DFT results

At the r2SCAN on HSE06 geometries level, substitutional Sb on the N site in β-trisilicon tetranitride (charge -1, spin 1/2, on the N site with 3 Si at a mean 1.74 Å, about Cs symmetry, nucleus: Sb with 3 Si at 2.36 to 2.39 Å, part of the defect, 2.36 Å from the atom with the most spin) (remark: this charge is never the stable one) shows an e²qQ/h for ¹²¹Sb of 373 MHz and a N↑ − N↓ in the atom's Voronoi cell of 0.004 electrons. According to PBEsol on HSE06 geometries, Sb on Al's site in α-Al2O3 in R-3c (charge -1, spin 1/2, about C3 symmetry, nucleus: Sb with 3 O at 2.08 Å, part of the defect and with the most spin) has an e²qQ/h for ¹²¹Sb of 893 MHz and a N↑ − N↓ in the atom's Voronoi cell of 0.501 electrons.